formula; space group; system; theory; remark; result
interstitial F at the metastable form of the coincidence interface of Si-terminated NiSi2(111) with O-terminated α-quartz SiO2(0001); -; Γ = 1/0.88 atoms/nm², 7:4 interface supercell, twisted by 19.1°, SiO₂ lattice strained 2.4% and 2.4%; r2SCAN meta-GGA; "this method missed its lab check; an idealized interface, with no sites tried inside the SiO2; the partner has distorted; the clean interface may be only metastable; the fracture surfaces are metastable; the conductor would break within itself first; the bare oxygen-rich face may have a lower form"; "Δ(2γ_int) per solute atom in the Rice-Wang model, solute on the NiSi₂ fracture surface (negative = embrittling) -0.28 eV; change in work of separation per unit area, solute on the NiSi₂ fracture surface -0.05 J m⁻²"
reaction N₂H₄* + Br* → NH₂NH* + HBr* on the Mo(321) surface; -; -; harmonic transition-state theory on RPBE//rev-vdW-DF2; a lower path, on which other bonds change too, may exist; "log10 k_fwd (s⁻¹ per site, unit coverages) at 200 °C -8.3; log10 k_fwd (s⁻¹ per site, unit coverages) at 300 °C -4.5; log10 k_fwd (s⁻¹ per site, unit coverages) at 400 °C -1.9; log10(k_rev/s⁻¹) at 300 °C, per site at unit coverages 9.5"
zinc-blende Si₀.₅Ge₀.₅; -; phosphorus substituting for germanium complexed with a missing silicon atom, an ordered alloy, charge +1, atom: Si with 1 P at 2.29 Å and 3 Ge at 2.39 to 2.42 Å, 2.3 Å from the defect; r2SCAN ΔSCF; "such values missed their lab check; one k-point can split like atoms by about 0.3 eV; the frozen core may make Si's shifts 10 to 20% too large"; "Si 2p XPS chemical shift relative to the defect-free host 0.42 eV; Si 2p initial-state CLS vs. defect-free bulk 0.39 eV; screening contribution to the Si 2p binding-energy shift with respect to the pristine crystal 0.03 eV"
V; No. 229; hydrogen interstitial, lowest-energy site, H coordinated by 4 V; r2SCAN meta-GGA; run without spin, though r2SCAN would give the crystal moments; "H Bader charge -0.73 e; volume of the H atom's Bader basin 4.4 Å³"